First-principles data

ZnAu₃Ag₂ [#123], on the lattice of Ag2Pd3Zn | HISS+SOC | calculated band gap 0.00 eV
Ba2ZnCd3Al2Si2 [C2] | PET-OMAD-S (machine-learned potential) | volume 23.0 Å³ per atom
SnPbMg₂Se₄ [#10] | WC | calculated smallest direct gap 0.462 eV
AuPS₂ [#6], +2% biaxial strain in the (100) plane | rev-vdW-DF2 | lowest optical phonon at the zone centre (negative if imaginary) 77.55 cm⁻¹